{"compound": "C6H6Br2N2O", "space_group": "P-1", "method": "rVV10", "lattice parameter along the a axis [angstrom]": 7.324, "b lattice parameter [angstrom]": 7.539, "length of lattice vector c [angstrom]": 7.732, "D_calc [g/cm3]": 2.326, "⟨dNN⟩ [angstrom]": 1.283}
{"compound": "SrZnSn", "space_group": "P-6m2", "system": "on the lattice of SrAgSn", "method": "r²SCAN", "⟨dNN⟩ [angstrom]": 3.044, "mean Zn-site bond distance (CN = 3) [angstrom]": 2.833}
{"compound": "Al3GaBP5", "space_group": "Cm", "method": "r²SCAN", "electron effective mass m* [m0]": 0.35}
{"compound": "RaSrCaFeO6", "space_group": "F-43m", "method": "OFR2", "ΔEf [eV per atom]": -2.23}